First-principles data

r²SCAN run on Mg2ZrRh [No. 99] finished: enthalpy of formation = -0.38 eV atom⁻¹